DFT results

Mn3Fe3Co2 in Pmm2, orthorhombic (1 + 1 superlattice) was studied in MEAM (force field), where its volume equals 11.7 Å³/atom.
Within HSE06, ZrTiSi in Pma2, orthorhombic (2 + 2 superlattice) is found to have a volume of 17.6 Å³/atom.